GeS2 with an amorphous structure, reaction S-S + HBr → S-Br + H-S of one molecule with one S-S bond, at one 2.06 Å bond picked for a low transition state, with the attacked S bonded to 1 S and 1 Ge, and the leaving S to 2 S at an angle of 107° to the bond, in the product
functional: r2SCAN+rVV10
remark: a learned potential made the glass
distance from the attacked S to the leaving S: 3.28 Å
distance from the attacked S to the molecule's Br: 2.28 Å
distance from the molecule's Br to the transferred H: 3.44 Å
distance from the leaving S to the transferred H: 1.36 Å